Task: estimate the hybrid DFT (HSE06) result for a sulfur atom occupying an oxygen lattice site (next to 1 Te) in Bi6TeO12 (R-3, #148) (site fraction 1/24).
Answer: computed largest gap near E_F 3.307 eV and computed E_LUMO − E_HOMO 3.307 eV

Q: What does DFT (r2SCAN) give for neutral sulfur on the tellurium site (site 4 of 4) in a sheet of Ga6Te4SeS (60-atom simulation cell, with respect to the elemental phases)?
A: The formation energy is -0.63 eV.

Task: estimate the DFT-PBEsol result for the (1 0 0) face of molybdenum antimonide (Mo2Sb3) (C2/m, #12) (film thickness 5.9 Å).
Answer: electronic DOS in a window of about ±0.2 eV centered on the Fermi energy 0.399 states/eV per atom

Task: estimate the DFT (r2SCAN) result for the (1 0 0) face of strontium indium phosphide (SrInP) (P4/nmm, #129) (film thickness 8.6 Å).
Answer: avg. NN distance r_NN 2.630 Å, height difference between the highest and lowest nuclei in the film 6.416 Å and shortest interatomic distance 2.401 Å